hybrid DFT (HSE06) gives the PbSn2Te3 (010) surface (Immm) (film thickness 15.9 Å) a specific surface energy of 0.17 J m⁻². DFT (PBEsol) predicts that the (10-10) surface of Ca6NiAs2 (P-62m) (20.4 Å film) has a specific surface energy of 0.53 J m⁻². PET-OMAD-S (machine-learned potential) gives the Mg2Pt4Pd2B (101) surface (I4/mmm) (film thickness 13.9 Å) a specific surface energy of 1.59 J m⁻². DFT (r2SCAN) predicts that the (10-10) surface of CaCd2 (P63/mmc) (5.1 Å film) has a specific surface energy of 0.73 J m⁻². SevenNet-l3i5 (machine-learned potential) gives the Ca4Mg (001) surface (P-42_1c) (film thickness 15.4 Å) a specific surface energy of 0.44 J m⁻². SOGGA predicts that the (110) surface of Pd5CuIn4 (P4/mmm) (6.8 Å film) (remark: doubtful: it includes the strain energy of another functional's geometry) has a specific surface energy of 1.17 J m⁻². DFT (LDA) predicts that the sodium peroxide (010) surface (Immm) (film thickness 19.4 Å) (remark: doubtful: it includes the strain energy of another functional's geometry) has a specific surface energy of 0.59 J m⁻². hybrid DFT (HSE06) gives the (010) surface of IrIn (C2/m) (8.9 Å film) (remark: doubtful: it includes the strain energy of another functional's geometry) a specific surface energy of 1.36 J m⁻². hybrid DFT (HSE06) predicts that the Ta4GeSi (101) surface (P4/mcc) (film thickness 7.9 Å) (remark: doubtful: it includes the strain energy of another functional's geometry) has a specific surface energy of 2.59 J m⁻². hybrid DFT (HSE06) predicts that the (11-20) surface of Co2AgAl (P-6m2) (6.7 Å film) (remark: doubtful: it includes the strain energy of another functional's geometry) has a specific surface energy of 1.26 J m⁻². MACE-MPA-0 (machine-learned potential) gives the K2HSBr (010) surface (P2_1/m) (film thickness 14.4 Å) a specific surface energy of 0.25 J m⁻². DFT (r2SCAN) predicts that the CsAuTeSe2 (001) surface (C2/c) (film thickness 10.9 Å) has a specific surface energy of 0.11 J m⁻². rev-vdW-DF2 gives the Pt3In8Ga (111) surface (Pm-3m) (film thickness 7.4 Å) (remark: doubtful: it includes the strain energy of another functional's geometry) a specific surface energy of 0.73 J m⁻². WC gives the fluorite-type AuGa2 (111) surface (film thickness 14.0 Å) (remark: doubtful: it includes the strain energy of another functional's geometry) a specific surface energy of 0.77 J m⁻². hybrid DFT (HSE06) predicts that the Pd7AlGe2 (100) surface (I4/mmm) (film thickness 6.0 Å) (remark: doubtful: it includes the strain energy of another functional's geometry) has a specific surface energy of 1.27 J m⁻². r2SCAN+SOC gives the Sc2Pt5Zn (100) surface (Pbam) (film thickness 13.9 Å) (remark: doubtful: it includes the strain energy of another functional's geometry) a specific surface energy of 2.11 J m⁻². EAM (force field) predicts that the Ti2W3 (0001) surface (R-3m) (film thickness 13.7 Å) has a specific surface energy of 1.83 J m⁻². MACE-MPA-0 (machine-learned potential) gives the Ti2CoPd (110) surface (P4/mmm) (film thickness 9.9 Å) a specific surface energy of 1.76 J m⁻². SG4 gives the (0001) surface of Ca2RuZn6 (P-3m1) (11.6 Å film) (remark: doubtful: it includes the strain energy of another functional's geometry) a specific surface energy of 0.95 J m⁻². hybrid DFT (HSE06) predicts that the (010) surface of La6NSe3S2 (C2/m) (6.1 Å film) (remark: doubtful: it includes the strain energy of another functional's geometry) has a specific surface energy of 0.87 J m⁻². DFT (PBEsol) gives the (100) surface of Sr2In3Bi2 (C2/m) (5.6 Å film) a specific surface energy of 0.45 J m⁻². HSE12 gives the SrCa5Zn6 (100) surface (Cmmm) (film thickness 7.8 Å) (remark: doubtful: it includes the strain energy of another functional's geometry) a specific surface energy of 0.69 J m⁻². SG4 gives the CdIn4Sb4S (11-20) surface (R3m) (film thickness 6.8 Å) (remark: doubtful: it includes the strain energy of another functional's geometry) a specific surface energy of 0.38 J m⁻². hybrid DFT (HSE06) predicts that the (100) surface of Ti8Si (I4/mmm) (12.9 Å film) (remark: doubtful: it includes the strain energy of another functional's geometry) has a specific surface energy of 2.08 J m⁻². N12 gives the Cd3SnSe4 (100) surface (I-42m) (film thickness 9.4 Å) (remark: doubtful: it includes the strain energy of another functional's geometry) a specific surface energy of 0.52 J m⁻². DFT (r2SCAN) predicts that the TaCo4Al5 (101) surface (P4/mmm) (film thickness 5.6 Å) has a specific surface energy of 2.87 J m⁻². PET-OMat-S (machine-learned potential) gives the Li2NiIn (110) surface (F-43m) (film thickness 4.3 Å) a specific surface energy of 0.78 J m⁻². PET-OMat-S (machine-learned potential) gives the MgSc4PtCu2 (10-10) surface (R-3m) (film thickness 4.0 Å) a specific surface energy of 1.21 J m⁻². r2SCAN+rVV10+SOC predicts that the CsCuSe (100) surface (Cmcm) (film thickness 10.9 Å) (remark: doubtful: it includes the strain energy of another functional's geometry) has a specific surface energy of 0.33 J m⁻². PET-OMat-S (machine-learned potential) predicts that the (100) surface of FeCo3 (I4/mmm) (8.7 Å film) has a specific surface energy of 2.60 J m⁻². DFT (PBEsol) gives the mercury polonide (10-10) surface (P3_121) (film thickness 13.3 Å) a specific surface energy of 0.41 J m⁻². MS1 predicts that the Pb2SnSTe2 (11-20) surface (P3m1) (film thickness 6.6 Å) (remark: doubtful: it includes the strain energy of another functional's geometry) has a specific surface energy of 0.34 J m⁻².